DFT results

formula	system	theory	remark	result
hydrogenated amorphous silicon, with 10% H (modelled as H12Si108)	reaction Si-H + H2O → Si-OH + H2 of one molecule with one Si-H bond, at one 1.5 Å bond picked for a low transition state, with the attacked Si bonded to H at 1.50, Si at 2.30, Si at 2.32 and Si at 2.32 Å, and the leaving H to 1 Si	transition-state theory on r2SCAN+rVV10	not checked against measurements; a learned potential made the glass; some cells of the glass have a lower form; no tunnelling or back reaction	log₁₀ of the pseudo-first-order rate constant per bond in s⁻¹, in equilibrium with gas at 1 bar and 400 °C -2.6; log₁₀ of the pseudo-first-order rate constant per bond in s⁻¹, in equilibrium with gas at 1 bar and 900 °C 0.9
amorphous Na2Si2O5	reaction Si-O + H2O → Si-OH + H-O of one molecule with one Si-O bond, at one 1.57 Å bond picked for a low transition state, with the attacked Si bonded to 4 O, and the leaving O to 1 Si and 3 Na at angles of 92°, 100° and 147° to the bond	transition-state theory on r2SCAN+rVV10	not checked against measurements; a learned potential made the glass; other bonds change too; the search is unsure in glasses with a metal; the attacked bond doesn't fully break; no tunnelling or back reaction	log₁₀ of the pseudo-first-order rate constant per bond in s⁻¹, in equilibrium with gas at 1 bar and 400 °C 5.2; log₁₀ of the pseudo-first-order rate constant per bond in s⁻¹, in equilibrium with gas at 1 bar and 900 °C 5.1
amorphous-phase ZrSiO$_{4}$	reaction Zr-O + H2O → Zr-OH + H-O of one molecule with one Zr-O bond, at one 1.99 Å bond picked as typical, with the attacked Zr bonded to 8 O, and the leaving O to 1 Si and 1 Zr at an angle of 160° to the bond	transition-state theory on r2SCAN+rVV10	not checked against measurements; a learned potential made the glass; other bonds change too; may be several orders of magnitude too high; the search is unsure in glasses with a metal; rough, as the saddle's unstable mode wasn't resolved; the attacked bond doesn't fully break; a higher saddle may lie on the way; no tunnelling or back reaction	log₁₀ of the pseudo-first-order rate constant per bond in s⁻¹, in equilibrium with gas at 1 bar and 25 °C -29.7
amorphous-phase HfSiO$_{4}$	reaction Si-O + H2O → Si-OH + H-O of one molecule with one Si-O bond, at one 1.59 Å bond picked for a low transition state, with the attacked Si bonded to 4 O, and the leaving O to 1 Si and 1 Hf at an angle of 117° to the bond	transition-state theory on r2SCAN+rVV10	not checked against measurements; a learned potential made the glass; other bonds change too; may be several orders of magnitude too high; the search is unsure in glasses with a metal; the attacked bond doesn't fully break; no tunnelling or back reaction	log₁₀ of the pseudo-first-order rate constant per bond in s⁻¹, in equilibrium with gas at 1 bar and 25 °C -10.1